Calculated properties

Calculations on the gas-phase reaction Al(N(CH3)2)2Cl → Al(N(CH3)2)Cl + N(CH3)2 with CCSD(T)//PBE0-D3(BJ) (remark: not checked against measurements) yield a reaction enthalpy Δ_rH at T = 298 K of 384.5 kJ mol⁻¹.
With LAK on r2SCAN geometries, we obtain for an O atom (bonded to 4 Zn; 3.58 Å from the defect) at an O vacancy holding two H (charge +2; as one H on metal and a hydroxyl; the missing O was bonded to 1 In and 3 Zn; nearest metals Zn at 1.9 Å, Zn at 2.2 Å, In at 2.3 Å, Zn at 2.8 Å and Zn at 3.1 Å) in a-InZnO (In:Zn = 1:5) (remark: such values missed their lab check; a learned potential made the glass) a ¹⁷O quadrupolar coupling constant C_Q of -2.93 MHz.
Calculations on an O atom (in C10H14CuO4; bonded to C, and to Mo of the surface) of the adsorbed product of the step Cu(acac)2 → Cu(acac)* + acac* on uncovered (110) face of molybdenum (at a coverage of 0.89/nm²) with r2SCAN ΔSCF on r2SCAN+rVV10 geometries (remark: its lab check passed, but had no case like this; the product may have lower forms) yield an O 1s core-electron binding energy (CEBE) from E_F on a scale anchored to one measured line of 530.81 eV.
Calculations on CO adsorbed on F-terminated Si(100)-(2×1) with one F per dimer atom (undissociated, 0.85 molecules/nm²) with r2SCAN+rVV10 (remark: not checked against measurements; at best metastable, as a reacted form is lower in r2SCAN+rVV10) yield an energy of adsorption, negative when adsorption is favorable of -0.26 eV.
With LDA, we obtain for lanthanum-substituted HfO2 in the ferroelectric o-phase (Pca21) with a cation doping level of 6.25%, a compensating vacancy concentration of 1.56% of O sites and sequential dopant filling of adjacent (001) cation layers (stress: 0, cell: Hf30La2O63, polarization reversal path: lowest found without constraints, formula units switched: 32) (remark: not checked against measurements) a ferroelectric switching barrier of 48.5 meV per formula unit.
With r2SCAN with semicore states, we obtain for an O atom (bonded to 3 In and 1 Ga at 1.86 to 2.44 Å) in non-crystalline In–Ga–Zn oxide with [In]:[Ga]:[Zn] = 5:1:3 (quenched, defect-free, sample ID 2) (remark: such values missed their lab check; a learned potential made the glass; the sign means little, as η is near 1) a ¹⁷O quadrupolar coupling constant C_Q of 3.04 MHz.
With r2SCAN+rVV10, we obtain for the reaction BCl3 → BCl2* + Cl* (dissociative adsorption) on adsorbate-free α-quartz SiO2(0001) slab capped by siloxane linkages (calculated in a cell of 1.44 square nanometers) (remark: may be largely strain) a change in the cell's outward dipole (with the products adsorbed, from the surface before the step) of -0.14 e Å.
With PBEsol, we obtain for rutile TiO2 with 4 Ti replaced by Ta, plus 1 Ti vacancy, per 12 formula units (minimum-energy configuration among those tried, relaxed to σ = 0, SG P1, ideal rutile axes a ≤ b, one domain, 0 K, constant strain) (remark: the same calculation in r2SCAN+rVV10 missed its lab check; the rutile cell can't hold a distortion that may lower it; functionals disagree on whether it's polar; seems to include a switch that may be irreversible; the cell is polar, so this may be a frozen ferroelectric's response; undoped rutile TiO2 comes out much too soft) an effective k value along c over ±1 MV/cm of 199, a P_ind (1 MV/cm, c axis, stiffer polarity) of 13.13 μC/cm2, a dielectric energy density at 1 MV/cm along the stiffer of the ±c directions of 4.60 J/cm³, a field-induced polarization at 1 MV/cm along c (softer field polarity) of 21.99 μC/cm2 and a stored energy density at 1 MV/cm along c (softer field polarity) of 4.69 J/cm³.
With r2SCAN+rVV10 on rescaled rev-vdW-DF2 geometries, we obtain for In in place of one Si atom 2.6 Å below the Si-terminated MnP-type RhSi(011) surface (axes b < a < c) (remark: the same calculation in rev-vdW-DF2 missed its lab check on pure metals) a substitution energy of In for Si (In referenced to gas-phase InH3 minus 3/2 H2, Si to solid Si) of -0.34 eV and a solute segregation energy (zero at the corresponding site 4.2 Å deep, negative where this site is more stable) of -0.40 eV.
With r2SCAN, we obtain for Cl at the coincidence interface of Ir(111) with N-terminated wurtzite AlN(000-1) (one solute atom per 0.77 nm², matched at 4:3 surface cells, rotated by 30°, AlN strained by 1% and 1%) (remark: not checked against measurements; an idealized interface, with no sites tried inside the AlN; includes a transfer of charge that parted faces wouldn't have) a surface segregation energy E_seg^surf relative to substitution in bulk Ir, solute on the AlN fracture surface (negative if bound) of -5.74 eV.
With r2SCAN-D4//ωB97X-D3(BJ), we obtain for the reaction AsH2(NCO)(g) → AsH2(g) + NCO(g) (remark: not checked against measurements) a bond cleavage energy at 0 K of 3.04 eV.
Calculations on interstitial carbon (C_{i}) in beta-trisilicon tetranitride (charge +1, spin 1/2, about C1 symmetry, nucleus: Si with 4 N at 1.70 to 1.74 Å, 2.42 Å from the atom with the most spin) with r2SCAN on HSE06 geometries yield a local spin population from Voronoi analysis of 0.023 electrons.